Computed values

Ba2ErCu4O8 (space group Cmmm) | DFT-r2SCAN | mean atoms-in-molecules (AIM) charge on Ba 1.56 e | mean atoms-in-molecules (AIM) charge on Er 2.21 e | mean atoms-in-molecules (AIM) charge on Cu 1.11 e | mean atoms-in-molecules (AIM) charge on O -1.22 e
MnRu intermetallic (space group Pm-3m) | r2SCAN + SOC | Mn orbital moment for magnetization along the a axis 0.022 μB | Ru orbital moment for magnetization along the a axis 0.046 μB
YbCoIn5 intermetallic (space group P4/mmm) | DFT-r2SCAN | 5d-projected electron count per Yb site in the occupied bands 2.3 | centre of gravity of the occupied Yb 5d states with respect to the Fermi energy -3.10 eV | 4f-projected electron count per Yb site in the occupied bands 13.7 | centre of gravity of the occupied Yb 4f states with respect to the Fermi energy -0.47 eV | 3d-projected electron count per Co site in the occupied bands 8.0 | centre of gravity of the occupied Co 3d states with respect to the Fermi energy -1.53 eV
Li8La7Ge10 (lithium lanthanum germanide) (space group Cmmm) | DFT-r2SCAN | mean imaginary dielectric constant ε₂ due to interband transitions at wavelengths of 800 to 2500 nm 16
Ba4Bi3 (space group I-43d) | r2SCAN+rVV10 | K0 28 GPa
BaLaZrN3 (barium lanthanum zirconium nitride) (space group P21/m) | DFT-r2SCAN | 4d-projected electron count per Zr site in the occupied bands 2.2 | occupied Zr 4d band center relative to the valence band maximum -2.69 eV | 2p-projected electron count per N site in the occupied bands 4.2 | occupied N 2p band center relative to the valence band maximum -1.85 eV
Sr2Rh4Sn3 (space group Cmce) | DFT-r2SCAN | interband ε2 at 3 eV 9.2 | interband ε2 at 5 eV 6.5
scheelite-type VTmO4 | DFT-r2SCAN | hole eff. mass (ab plane) 2.1 m_0 | hole effective mass along the c axis 13 m_0